Ag(C4H4N2)(NO2) in C2/c, holes / HSE06 + spin-orbit coupling / Seebeck coefficient at 600 K (doping 1e+18 per cm³) 722 μV/K / Seebeck coefficient at 600 K (doping 1e+19 per cm³) 524 μV/K / Seebeck coefficient at 600 K (doping 1e+20 per cm³) 326 μV/K / Seebeck coefficient at 600 K (doping 1e+21 per cm³) 139 μV/K
BaSr3O4 in Cmmm / r2SCAN meta-GGA / strongest Raman line 442 cm-1 / strongest Raman line percent of area 58 / strongest Raman line efficiency 8.2 ×10⁻⁹ per cm per sr / total Raman efficiency 14 ×10⁻⁹ per cm per sr / mean electronic permittivity 3.63